Computed values

| Formula | Symmetry | Theory | Result |
|---|---|---|---|
| YRu2Ga3 | Cmcm | r2SCAN | Im ε_inter at ħω = 0.5 eV 79; Im ε_inter at ħω = 0.75 eV 45; Im ε_inter at ħω = 1 eV 32; Im ε_inter at ħω = 1.25 eV 27; Im ε_inter at ħω = 1.5 eV 21; Im ε_inter at ħω = 2 eV 16 |
| Sr2GeAsP | P2_1/m | r2SCAN+rVV10 | Im ε_inter at ħω = 3 eV 6.8; Im ε_inter at ħω = 5 eV 7.4 |
| Ti6CO3N2 | C2/m | r2SCAN | Im ε_inter at ħω = 3 eV 4.1; Im ε_inter at ħω = 5 eV 3.8 |
| Rh4La2Li2B | I4/mmm | r2SCAN | Im ε_inter at ħω = 0.5 eV 15; Im ε_inter at ħω = 0.75 eV 19; Im ε_inter at ħω = 1 eV 29; Im ε_inter at ħω = 1.25 eV 26; Im ε_inter at ħω = 1.5 eV 18; Im ε_inter at ħω = 2 eV 19 |